{"formula": "hydroxylated α-Al2O3(1-102), with 4.1 terminal OH and 4.1 bridging OH per nm²", "case": "recoil ejection of Al(OH) from the surface, center-of-mass impulse on Al(OH) along the outward normal, with its Al atom 2.26 Å below the highest atom and 5 Al-O bonds to the substrate, cell area 1.22 nm², T = 0 K", "xc": "DFT-r2SCAN", "mean aluminum-oxygen bond length to the surface before the kick [Å]": 1.97, "d(Al-O) within the group, prior to the kick [Å]": 1.79, "d(O-H) within the group, prior to the kick [Å]": 0.96, "Q_Bader(group) before recoil [e]": 1.71, "Bader partial charge on the recoil aluminum atom before it is kicked [e]": 2.52, "mean partial charge from Bader analysis on the oxygen attached to it before momentum transfer [e]": -1.64}